First-principles data

Task: estimate the PBEsol, at 300 K with vibrations result for cubic Ti15Mn8Co8Ga (F-43m).
Answer: volume at 300 K with vibrations by PBEsol 12.60 Å³ per atom